GGA-PBE predicts that InAlSb₂ [R3m, No. 160] (+2.25% shear, axes [11̄00] and [0001]) (remark: without LO-TO splitting) has a highest zone-center phonon of 298 cm⁻¹.
GGA-PBE gives SiGe [P3m1, No. 156] ((0001)-plane biaxial strain: +0.8%) an energy relative to the unstrained cell of 1.599 meV/atom and a mean in-plane stress, positive in tension of 1.453 GPa.